First-principles data

r2SCAN predicts that Sc$_2$Ta$_3$C$_4$ [C2/m, No. 12] has a second-order elastic constant C$_{46}$ of -13.0 GPa.
r2SCAN+U gives Na$_2$CuMnF$_8$ [C2/m, No. 12] a second-order elastic constant C$_{11}$ of 69.5 GPa, a second-order elastic constant C$_{12}$ of 8.2 GPa, a second-order elastic constant C$_{13}$ of 15.5 GPa, a second-order elastic constant C$_{22}$ of 129 GPa, a second-order elastic constant C$_{23}$ of 47.6 GPa and a second-order elastic constant C$_{33}$ of 114 GPa.
r2SCAN+rVV10 gives V3WSe8 [Cm] a second-order elastic constant C$_{44}$ of 52.9 GPa, a second-order elastic constant C$_{55}$ of 14.4 GPa, a second-order elastic constant C$_{66}$ of 13.9 GPa, a second-order elastic constant C$_{15}$ of 0.4 GPa, a second-order elastic constant C$_{25}$ of -7.8 GPa and a second-order elastic constant C$_{35}$ of -14.5 GPa.
r2SCAN gives Pd$_4$Pt$_5$In$_4$ [I4/m, No. 87] a second-order elastic constant C$_{11}$ of 216 GPa, a second-order elastic constant C$_{12}$ of 151 GPa, a second-order elastic constant C$_{13}$ of 153 GPa, a second-order elastic constant C$_{33}$ of 221 GPa, a second-order elastic constant C$_{44}$ of 62.6 GPa and a second-order elastic constant C$_{66}$ of 52.3 GPa.